{"formula": "methylated amorphous SiO2 (a model of SiOCH), with 2.8 Si-CH3 and 1.4 OH per nm²", "case": "reaction C2F3O2* + H2 → CF3COOH + H* at a full inhibitor layer of CF3COOH (bound by CF3COOH + OH* → C2O2F3* + H2O; 0.7 per nm²), 1.45 nm² cell, gas at 10 Pa", "xc": "transition-state theory on HSE06-D3(BJ)//r²SCAN+rVV10", "remark": "r2SCAN+rVV10 missed its lab check on layers' densities and losses; one patch of a glass that a learned potential made; the slab may have a lower form", "log10 of the net rate per site in s⁻¹ at 150 °C, for this reaction in the absence of competing ones": -19.4, "log10 of the net rate per site in s⁻¹ at 250 °C, for this reaction in the absence of competing ones": -15.3, "log10 of the net rate per site in s⁻¹ at 350 °C, for this reaction in the absence of competing ones": -12.6, "log10 of the net rate per site in s⁻¹ at 450 °C, for this reaction in the absence of competing ones": -10.5}
{"formula": "InGaZnO4 (amorphous, low density, 5.53 g/cm³)", "case": "O atom (bonded to 2 Ga and 1 Zn at 1.82 to 2.03 Å) (the higher in coupling of 2 such), no defects, quench #8", "xc": "LAK on r²SCAN geometries", "remark": "such values missed their lab check; a learned potential made the glass", "¹⁷O C_Q [MHz]": 4.84}